DFT results

| crystal | space group | system | functional | remark | result |
|---|---|---|---|---|---|
| nickel monosilicide | - | slab cut parallel to the (001) plane, roughly 11 Å in thickness, outermost Ni sites occupied by Pd | DFT (LDA) | - | electronic density of states near the Fermi level (within about 0.2 eV) 0.322 states/eV per atom |
| fluorite-type cobalt disilicide (111) | Fm-3m | 9.3-Å-thick slab | DFT-PBEsol | - | electronic density of states near the Fermi level (within about 0.2 eV) 0.687 states/eV per atom |
| HfTe2 | P-3m1 | - | LDA (VWN) | - | electronic density of states near the Fermi level (within about 0.2 eV) 0.309 states/eV per atom; mean Fermi speed 5.219 10⁵ m/s |
| AuCuSn2 | P-3m1 | (10-10) surface, 11.0 Å film | DFT-PBE | doubtful | electronic density of states near the Fermi level (within about 0.2 eV) 0.437 states/eV per atom |
| CaSi2 | - | (11-20) film, about 8 Å thick | DFT-r2SCAN | - | electronic density of states near the Fermi level (within about 0.2 eV) 0.314 states/eV per atom |
| Sc-Ta-Pt compound ScTaPt2 | Amm2 | - | DFT-PBE | - | electronic density of states near the Fermi level (within about 0.2 eV) 0.619 states/eV per atom; mean Fermi speed 3.342 10⁵ m/s |
| tantalum hemicarbide | - | slab cut parallel to the (10-10) plane, roughly 8 Å in thickness, outermost Ta sites occupied by Nb | DFT-PBEsol | - | electronic density of states near the Fermi level (within about 0.2 eV) 0.766 states/eV per atom |
| hexagonal close-packed lutetium (0001) | - | 16.1-Å-thick slab | DFT (LDA) | - | electronic density of states near the Fermi level (within about 0.2 eV) 2.010 states/eV per atom |
| lanthanum platinum germanide LaPtGe | I4_1md | (110) face, 6.1-Å-thick slab | DFT-r2SCAN | - | electronic density of states near the Fermi level (within about 0.2 eV) 0.637 states/eV per atom |
| Pt-Al compound PtAl4 | I4/m | (110) face, 4.4-Å-thick slab | DFT-PBEsol | - | electronic density of states near the Fermi level (within about 0.2 eV) 0.571 states/eV per atom |
| In-Sn compound InSn | P6_3/mmc | (10-10) face, 12.0-Å-thick slab | revPBE | - | electronic density of states near the Fermi level (within about 0.2 eV) 0.571 states/eV per atom |
| θ-TaN | P-6m2 | (11-20) surface, 8.9 Å film | rev-vdW-DF2 | - | electronic density of states near the Fermi level (within about 0.2 eV) 0.527 states/eV per atom |
| TiSi | Cmmm | (010) surface, 12.3 Å film | DFT-PBEsol | - | electronic density of states near the Fermi level (within about 0.2 eV) 0.697 states/eV per atom |
| D022 niobium trialuminide (100) | - | 3.8-Å-thick slab | DFT-PBE | - | electronic density of states near the Fermi level (within about 0.2 eV) 0.964 states/eV per atom |
| ZrSeTe | P3m1 | - | PBE+D3(BJ) | - | electronic density of states near the Fermi level (within about 0.2 eV) 0.259 states/eV per atom; mean Fermi speed 4.218 10⁵ m/s |
| TaWGe2Si2 | C2/m | (100) surface, 4.1 Å film | DFT-r2SCAN | - | electronic density of states near the Fermi level (within about 0.2 eV) 0.763 states/eV per atom |
| B2 ScAg | Pm-3m | (110) surface, 9.7 Å film | PW91 | - | electronic density of states near the Fermi level (within about 0.2 eV) 1.083 states/eV per atom |
| Cu-Sc compound CuSc | Cmcm | (010) face, 14.8-Å-thick slab | DFT-PBE | - | electronic density of states near the Fermi level (within about 0.2 eV) 0.893 states/eV per atom |
| MoNbCN | P3m1 | - | DFT-PBE | - | electronic density of states near the Fermi level (within about 0.2 eV) 0.316 states/eV per atom; mean Fermi speed 3.401 10⁵ m/s; polycrystalline shear modulus in the Voigt-Reuss-Hill approximation 196.7 GPa; VRH Young's modulus 488.2 GPa; C11 495.3 GPa; C12 215.2 GPa |
| nickel monoaluminide | - | slab cut parallel to the (110) plane, roughly 12 Å in thickness, outermost Al sites occupied by Pt | vdW-DF | - | electronic density of states near the Fermi level (within about 0.2 eV) 0.593 states/eV per atom |
| platinum digermanide (100) | Pnnm | 14.6-Å-thick slab | DFT-PBE | - | electronic density of states near the Fermi level (within about 0.2 eV) 0.435 states/eV per atom |
| Au-Li-Ga compound AuLiGa | F-43m | (110) face, 6.4-Å-thick slab | DFT-r2SCAN | doubtful | electronic density of states near the Fermi level (within about 0.2 eV) 0.329 states/eV per atom |
| 1T-TaS2 | P-3m1 | sheet, 2 layers | DFT (LDA) | - | electronic density of states near the Fermi level (within about 0.2 eV) 0.478 states/eV per atom |
| HfVN2 | P-6m2 | - | DFT-PBEsol | - | electronic density of states near the Fermi level (within about 0.2 eV) 0.435 states/eV per atom; mean Fermi speed 3.329 10⁵ m/s |